First-principles data

Crystal, Case, Method, Remark, Base-10 logarithm of the per-site forward rate constant in s⁻¹ at 200 °C and unit coverages, Base-10 logarithm of the per-site forward rate constant in s⁻¹ at 300 °C and unit coverages, Base-10 logarithm of the per-site forward rate constant in s⁻¹ at 400 °C and unit coverages, "log10 of the site-normalized backward rate constant in s⁻¹ at unit coverages, 300 °C"
surface step H2O* + F* → HF* + OH* on an Mo(321) slab carrying 10.8 preadsorbed F atoms per nm², 1.11 nm² cell, harmonic transition-state theory on r2SCAN+rVV10//rev-vdW-DF2, the same calculation in rev-vdW-DF2 missed its lab check on clean surfaces' barriers, 8.3, 8.8, 9.2, 8.4